DFT results

ZnSe (F-43m) with Li on 1.56% of the Zn sites (3.4×10²⁰ cm⁻³), periodic array of neutral dopants, at the undoped r2SCAN lattice, no spin-orbit coupling by LAK on r2SCAN geometries (remark: the same calculation in HSE06 missed its lab check) → computed host band gap change from the same number of free holes alone (jellium countercharge, no dopant atoms) 0.006 eV, absorption-edge upshift ΔE (undoped host + jellium, same hole concentration p) 0.185 eV, optical effective mass of the undoped host with the same number of holes in a jellium background 0.704 m_0, unscreened free-carrier plasma energy of the dopant-free host under p-type jellium doping to the same carrier concentration 0.820 eV
amorphous 1:4:1 indium-gallium-zinc oxide, Ga atom (neighbours O at 1.87, 1.88, 1.94 and 2.22 Å; H at 1.73 Å; nearest metal Zn at 2.99 Å; 1.73 Å from the defect) at an O vacancy holding two H (charge +2; as one H on metal and a hydroxyl; the missing O was bonded to 1 In, 1 Ga and 1 Zn; nearest metals Ga at 2.0 Å, In at 2.2 Å, Zn at 2.2 Å, Ga at 3.2 Å and Ga at 3.8 Å) by LAK on r2SCAN geometries (remark: such values missed their lab check; a learned potential made the glass) → ⁷¹Ga quadrupolar coupling constant C_Q -20.9 MHz, EFG asymmetry parameter η 0.86
wurtzite AlN (P63mc), Ge on Al's site next to a vacancy of N, charge -3, spin 1/2, about Cs symmetry, nucleus: Ge with 3 Al at 2.34 to 2.37 Å, part of the defect and with the most spin by PBEsol on HSE06 geometries → nuclear quadrupole coupling constant CQ of ⁷³Ge -98.6 MHz, ∫(ρ↑ − ρ↓) dV over the atom's Voronoi cell 0.339 electrons
*AlHCl → *AlH + *Cl on NiAl(100) (Al-terminated) by harmonic transition-state theory on r2SCAN+rVV10//rev-vdW-DF2 (remark: the same calculation in rev-vdW-DF2 missed its lab check on barriers; an earlier saddle may be higher) → log10 of the forward rate constant in s⁻¹ at 200 °C 8.2, log10 of the forward rate constant in s⁻¹ at 300 °C 8.9, log10 of the forward rate constant in s⁻¹ at 400 °C 9.3, log10 of the reverse rate constant in s⁻¹ at 300 °C, per site at unit coverages 6.4
dissociation of adsorbed MoO2F2 into adsorbed MoOF2 and O on Si-precovered Mo(110) (10.7 Si atoms per nm²), lateral cell area: 1.12 nm² by harmonic transition-state theory on optB88-vdW//rev-vdW-DF2 (remark: the same calculation in rev-vdW-DF2 missed its lab check on clean surfaces' barriers; the surface itself rearranges; an adsorbed state may be short-lived; the barrier may be too high, as the path starts above the reactants' lowest state; may be too fast, as any rise to the separated fragments isn't counted) → log10 of the forward rate constant in s⁻¹ at 200 °C 1.2, log10 of the forward rate constant in s⁻¹ at 300 °C 3.3, log10 of the forward rate constant in s⁻¹ at 400 °C 4.8
ordered Hf0.5Zr0.5O2 (Pc), Hf vacancy defect (Vac_Hf), net spin moment: 1 μB for charge -1, 0 μB for charge -2 by HSE06 (remark: the host also self-traps holes; such energies were too low in their lab check) → vertical transition energy for radiative hole capture, initial charge state -2 0.41 eV, E_abs for hole photoemission to the valence band from q = -1 (vertical) 3.49 eV
aqueous-phase scission of the gallium–arsenic bond in GaCl2(H2O)-AsH2 (a molecular model for GaAs) by the OH⁻ ion, 3 more H2O in the explicit shell, etchant at 1 mol/L, alternative route, not the lowest found, hydrolysis by r2SCAN-D4/SMD//B3LYP-D4 (remark: this method missed its lab check; the metal has fewer neighbors than in many solids, so may react far more easily than its film; the metal may hold too few waters; ωB97M-V's barriers on metals are below measured ones) → largest free energy barrier at 25 °C measured from the reactants or any preceding minimum 107.2 kJ mol⁻¹
zinc-blende ZnS (F-43m), Cu incorporated on the Zn sublattice (Cu_Zn) by r2SCAN → N_unpaired (q = 0) 1, N_unpaired (q = -1) 0.0
Tb-doped polar orthorhombic Hf0.5Zr0.5O2 (Pca2₁) with Tb on 6.25% of cation sites and charge-compensating vacancies on 1.56% of O sites, zero stress, one Hf15Zr15Tb2O63 special quasirandom structure (SQS) by LDA (remark: not checked against measurements) → a-axis length 5.211 angstrom, unit-cell edge b 5.014 angstrom, c 5.044 angstrom
rock-salt MgO with 6 Be for Mg in 16 formula units, one quasi-random cell, stress-free, space group P1, pseudocubic axes a ≤ b ≤ c by LDA (remark: the same calculation in r2SCAN+rVV10 missed its lab check; the rock-salt cell is probably only metastable; the rock-salt cell is far from its ideal form) → a-axis soft-mode frequency 552 cm-1, frequency of the soft mode polarized along b 173 cm-1, c-axis soft-mode frequency 697 cm-1, proportion of the ionic dielectric response along a arising from the soft phonon 0.11, fraction of the b-axis ionic permittivity due to the soft mode 0.20
Co(CO)3(NO)(ads) on CoSi2(111) (Si-term., 5.4 CH3/nm² preadsorbed), lateral cell area: 1.12 nm² by r2SCAN+rVV10//rev-vdW-DF2 (remark: the same calculation in rev-vdW-DF2 missed its lab check on clean surfaces; the surface itself rearranges) → Ead (negative = bound) -1.14 eV
La-doped polar orthorhombic HfO2 (Pca2₁) with La on 12.5% of cation sites and charge-compensating vacancies on 3.12% of O sites, (001)-oriented film at -2% biaxial strain, single Hf28La4O62 special quasirandom structure, lowest unconstrained polarization-switching path found for 32 formula units by PBEsol (remark: not checked against measurements; the polar phase is strongly distorted) → polarisation switching barrier 76.5 meV per formula unit
amorphous-phase GeSe, reaction Ge-Ge + H2 → Ge-H + H-Ge of one molecule with one Ge-Ge bond, for a typical Ge–Ge bond of 2.55 Å, with 2 Se and 2 Ge neighbors on the attacked atom and 3 Se and 1 Ge on the leaving atom, whose other bonds make angles of 105°, 115° and 132° with this bond by PBE0-D3(BJ) on r2SCAN+rVV10 geometries (remark: a learned potential made the glass) → computed Γ-point band gap of the cell before the molecule is introduced 1.97 eV, computed Γ-point band gap of the supercell in the pre-reaction complex 1.97 eV, computed zone-centre energy gap of the cell at the product geometry 1.85 eV
O_i close to the Si(110)–SiO2 boundary, 0.5 Å into the Si from interface 2, bonded to 2 Si at charge 0, Fermi level at the VBM of Si, against O2 molecules by HSE06 (remark: one site in one model; not checked against measurements) → E_form(q = 0) -3.16 eV
amorphous InZnO_x (In/Zn = 5/1), O atom (bonded to 3 In; to 4 In without the defect; 3.64 Å from the defect) at interstitial H (charge +1; as a hydroxyl; nearest metals Zn at 2.3 Å, In at 2.4 Å, In at 2.4 Å, In at 2.6 Å and In at 3.7 Å) by HSE06 on r2SCAN geometries (remark: such values missed their lab check; a learned potential made the glass) → ¹⁷O quadrupolar coupling constant C_Q 5.63 MHz
OH-terminated α-cristobalite SiO2(101) with 4.9 single Si-OH groups per nm², band of the O-H stretch of OH bonded to Si (one mode per cell) at the reacting site after the step Sn-O-H* + HfCl4 → Sn-O-HfCl3* + HCl (earlier: SnCl4 binds at O-H and loses Cl as HCl, then H2O replaces the grafted group's Cl with OH, releasing HCl (three times)), A_cell = 1.6 nm² by PBEsol (remark: not checked against measurements; the product may have lower forms) → IR intensity per cell from the dynamic dipole normal to the surface 0.9 km/mol